## tetragonal Ta3VRh4 [I4/mmm]
PET-OMat-S (machine-learned potential) results
shear sound speed (polycrystalline): 2.409 km s⁻¹
θ_D from the mean sound velocity: 323.6 K